Simulation summary

Within r²SCAN+D3(BJ), orthorhombic NbW3S8 (space group Imm2, No. 44) is found to have a ΔEf of -1.05 eV per atom.
orthorhombic PbZrO3 (space group Pnma, No. 62) was studied in PBEsol (remark: doubtful: it includes the strain energy of another functional's geometry), where its ΔEf equals -2.55 eV per atom.
delta-TaN (space group Fm-3m, No. 225) was studied in LAK, where its N(E) within ~0.4 eV of EF equals 0.379 states/eV per atom.
ScGa2AlN4 (space group P3m1) (+1.2% biaxial strain in the (0001) plane) was studied in LDA, where its hole effective mass mh* harmonically averaged over directions equals 0.685 m₀.
trigonal NaLi5As2 (space group P3m1, No. 156) was studied in HSE06, where its computed smallest valence-to-conduction band gap at the same k-point equals 1.940 eV.
monoclinic MgZnCl4 (space group C2/m, No. 12) (-0.8% biaxial strain parallel to (100)) was studied in MACE-MPA-0+D3(BJ) (machine-learned potential), where its lowest optical-branch frequency at the BZ center (negative for an imaginary mode) equals 90.90 cm⁻¹.
Within PBE, tetragonal Ti4NbN5 (space group I4/m, No. 87) (-3% biaxial strain parallel to (001)) (remark: doubtful: the k-mesh, or the interpolation on it, may be too coarse) is found to have a N(E) within ~0.2 eV of EF of 0.380 states/eV per atom.
Within PBEsol, Hf3Nb5N8 (space group Fmm2) (+1.5% biaxial strain in the (001) plane) is found to have a first-shell N bond distance (max.) of 2.259 Å and an ε⊥ (normal to the (001) plane) of -0.917 %.